{"formula": "dehydrogenation of H2O* to OH* by adsorbed N,N'-dimethylacetamidinate to form the adsorbed amidine on Ru(10-15)", "case": "HMe-amd: N,N'-dimethylacetamidine, Me-amd: N,N'-dimethylacetamidinate", "xc": "optB88-vdW//rev-vdW-DF2", "remark": "not checked against measurements", "reaction energy E_rxn, non-interacting separate adsorbates [eV]": -0.39}
{"formula": "surface reaction MoF6(ads) + B(ads) → MoF5(ads) + BF(ads) on Mo(110) bearing 23.2 preadsorbed B per nm²", "case": "in-plane cell area 1.12 nm²", "xc": "r2SCAN+rVV10//rev-vdW-DF2", "remark": "this method puts whole depositions too far uphill; a ligand has nearly left the adsorbed molecule", "reaction energy E_rxn, non-interacting separate adsorbates [eV]": -2.20}
{"formula": "CHNH2* → NH2* + CH* reaction on silicon-terminated IrSi(011) (axes b < a < c)", "xc": "r2SCAN+rVV10//rev-vdW-DF2", "remark": "not checked against measurements", "reaction energy E_rxn, non-interacting separate adsorbates [eV]": 0.05}
{"formula": "reaction Al(CH3CH(CH2)CH3)(CH3)* → Al(CH3CH(CH2)CH3)* + CH3* on Al-terminated γ-TiAl(110)", "xc": "r2SCAN+rVV10//rev-vdW-DF2", "remark": "this method puts whole depositions too far uphill; the slab's lower magnetic state isn't used", "reaction energy E_rxn, non-interacting separate adsorbates [eV]": 0.02}
{"formula": "*WO(CH3)F3 + *H → *WOF3 + *CH4 on W(110)", "xc": "RPBE//rev-vdW-DF2", "remark": "this method puts whole depositions too far uphill", "reaction energy E_rxn, non-interacting separate adsorbates [eV]": -0.83}
{"formula": "dissociation of Ta(NH)Cl5* into Ta(NH)Cl4* and Cl* on N-terminated ε-TaN(10-11)", "xc": "rev-vdW-DF2", "remark": "this method puts whole depositions too far uphill; a bond is so stretched that an adsorbate may be little more than its pieces", "reaction energy E_rxn, non-interacting separate adsorbates [eV]": -2.36}
{"formula": "*CH2NC(CH3)NC → *CHNC(CH3)NC + *H over Rh(111)", "xc": "optB88-vdW//rev-vdW-DF2", "remark": "not checked against measurements", "reaction energy E_rxn, non-interacting separate adsorbates [eV]": -0.19}
{"formula": "a-Al2O3 (7.2 OH/nm²)", "case": "reaction O-H* + MoO2Cl2 → O-MoO2Cl* + HCl at a full inhibitor layer of CF3C2H4SH (bound by CF3C2H4SH + OH* → C3H4SF3* + H2O; 2.7 per nm²), A = 1.11 nm² per cell", "xc": "ωB97M-V//r2SCAN+rVV10", "remark": "not checked against measurements; one patch of a glass that a learned potential made; the slab has a lower form", "reaction energy to the adsorbed products, relative to the separated reactants [eV]": -0.24}
{"formula": "a-SiO2 with 4.1 OH/nm²", "case": "reaction O-H* + O-W(NtBu)2(NMe2)* → (O)2W(NtBu)2* + HNMe2 (later ligand exchange; following O-H* + W(NtBu)2(NMe2)2 → O-W(NtBu)2(NMe2)* + HNMe2; the grafted W is bonded to one O of the surface), A = 1.45 nm² per surface cell", "xc": "RPBE//r2SCAN+rVV10", "remark": "not checked against measurements; may be largely strain; one patch of a glass that a learned potential made", "energy of reaction to the separated products [eV]": 0.25, "reaction energy, final state = products on the surface before desorption [eV]": 0.47, "desorption energy of the gas-phase product [eV]": -0.23}
{"formula": "bond-breaking step that turns adsorbed OSiO into adsorbed SiO plus oxygen adatom on Ni/Si-terminated NiSi(111)", "xc": "optB88-vdW//rev-vdW-DF2", "remark": "not checked against measurements", "reaction energy E_rxn, non-interacting separate adsorbates [eV]": -0.04}
{"formula": "the reaction IrCl3* + Si* → IrCl2* + SiCl* on Ir(111)", "xc": "rev-vdW-DF2", "remark": "this method puts whole depositions too far uphill; a bond is so stretched that an adsorbate may be little more than its pieces", "reaction energy E_rxn, non-interacting separate adsorbates [eV]": -0.80}
{"formula": "decomposition of surface-bound SiI2N(CH3)2 to surface-bound N(CH3)2 and SiI2 on silicon-terminated C54-TiSi2(111)", "xc": "optB88-vdW//rev-vdW-DF2", "remark": "not checked against measurements", "reaction energy E_rxn, non-interacting separate adsorbates [eV]": 0.26}
{"formula": "Si(110) surface with all other surface sites capped by H", "case": "reaction Br* + H* → HBr(g) (recombinative desorption) at two bonded surface atoms (Si-Br and Ge-H), A = 1.25 nm² per surface cell", "xc": "RPBE//r2SCAN+rVV10", "remark": "not checked against measurements", "energy of reaction to the separated products [eV]": 1.94, "reaction energy, final state = products on the surface before desorption [eV]": 2.08, "desorption energy of the gas-phase product [eV]": -0.14}
{"formula": "reaction Ni(iPr-amd)2* → Ni(CH3CH(CH3)NC(CH3)NC(CH3)CH3)(iPr-amd)* + H* on Al/Ni-terminated NiAl(110)", "case": "iPr-amd: N,N'-diisopropylacetamidinate", "xc": "r2SCAN+rVV10//rev-vdW-DF2", "remark": "this method puts whole depositions too far uphill", "reaction energy E_rxn, non-interacting separate adsorbates [eV]": -0.69}
{"formula": "CH2CHCHNC dissociation into CH2CHCH and CN on the Ni-terminated (100) surface of δ-Ni2Si (lattice axes b < a < c)", "xc": "optB88-vdW//rev-vdW-DF2", "remark": "not checked against measurements", "reaction energy E_rxn, non-interacting separate adsorbates [eV]": -0.03}
{"formula": "a-HfO2 (6.7 OH/nm²)", "case": "reaction O-H* + Ru(tmm)(CO)3 → O-Ru(CO)3(tmm·H)* (Ru(tmm)(CO)3 = tricarbonyl(trimethylenemethane)ruthenium) at a full inhibitor layer of acetylacetone (enol) (bound by Hacac + OH* → C5H7O2* + H2O; 3.3 per nm²), less one molecule per cell,, A = 1.19 nm² per cell", "xc": "ωB97M-V//r2SCAN+rVV10", "remark": "not checked against measurements; one patch of a glass that a learned potential made", "reaction energy to the adsorbed products, relative to the separated reactants [eV]": 0.69}
{"formula": "dissociation step *CH3C(O)CHC(O)O → *CH3C(CH)O + *CO2 on the (111) facet of Cu", "xc": "rev-vdW-DF2", "remark": "not checked against measurements", "reaction energy E_rxn, non-interacting separate adsorbates [eV]": 0.18}
{"formula": "reaction Al(C2H5)(Cp)* → Al(Cp)* + C2H5* on Al/Ir-terminated IrAl(110)", "xc": "RPBE//rev-vdW-DF2", "remark": "this method puts whole depositions too far uphill", "reaction energy E_rxn, non-interacting separate adsorbates [eV]": -0.11}
{"formula": "H-covered Si(001)-2×1", "case": "reaction H* + H* → H2(g) (recombinative desorption) at neighbouring atoms of two dimers in one row (Si-H and Sn-H), 2.36 nm² cell", "xc": "r2SCAN+rVV10", "remark": "not checked against measurements", "energy of reaction to the separated products [eV]": 1.69, "reaction energy, final state = products on the surface before desorption [eV]": 1.61, "desorption energy of the gas-phase product [eV]": 0.08}
{"formula": "Si(100)-(2×1), with one H on each dimer atom", "case": "reaction Si-H* + RuCpEt(CO)2 → Si-Et* + RuH(C5H5)(CO)2 (RuCpEt(CO)2 = dicarbonyl(cyclopentadienyl)(ethyl)ruthenium), 1.18 nm² cell", "xc": "optB88-vdW//r2SCAN+rVV10", "remark": "not checked against measurements", "reaction energy to the adsorbed products, relative to the separated reactants [eV]": -1.28, "net reaction energy with reactants and products at infinite separation [eV]": -0.69, "E_des of the gaseous product [eV]": 0.59}
{"formula": "SiHOC(CH3)(CHC(CH3)(O))* → SiOC(CH3)(CHC(CH3)(O))* + H* on Ni(111)", "xc": "rev-vdW-DF2", "remark": "not checked against measurements", "reaction energy E_rxn, non-interacting separate adsorbates [eV]": -0.14}
{"formula": "formation of MoO2(HCl)(NH)Cl* from MoO2(NH2)Cl2* on the Mo/N-terminated (001) surface of β-Mo2N", "xc": "rev-vdW-DF2", "remark": "this method puts whole depositions too far uphill", "reaction energy E_rxn, non-interacting separate adsorbates [eV]": 1.35}